crystal	case	functional	remark	log10 of the equilibrium fractional coverage by the intact molecule, ignoring reactions (250 °C)
a-SiO2 with an OH site density of 4.1 sites/nm²	tetrakis(dimethylamido)hafnium adsorbed on a full inhibitor layer of pivalic acid (bound by tBuCOOH + OH* → C5H9O2* + H2O; 2.8 per nm²), in-plane cell area 1.45 nm², pressure of the gas 10 Pa	transition-state theory on HSE06-D3(BJ)//r2SCAN+rVV10	not checked against measurements; one patch of a glass that a learned potential made; the slab has a lower form; with estimated vibrations	-8.7
clean W(110) surface	HfCl4 adsorbed on a full inhibitor layer of bis(dimethylamino)dimethylsilane (bound by SiMe2(NMe2)2 → SiC4H12N* + C2H6N*; 1.3 per nm²), less one molecule per cell,, in-plane cell area 1.48 nm², pressure of the gas 10 Pa	transition-state theory on rev-vdW-DF2//r2SCAN+rVV10	not checked against measurements; with estimated vibrations	0.0